First-principles data

When BaSrIrO₄ (I4mm) is calculated with r²SCAN, the abs(C_Q) for Sr is 10.6 MHz and the highest Sr NQR frequency is 1.77 MHz.
When Pd₅Ag₂Sb (I4/mmm) is calculated with r²SCAN, the maximum ρλ over the transport axes is 15.5 ×10⁻¹⁶ Ω m².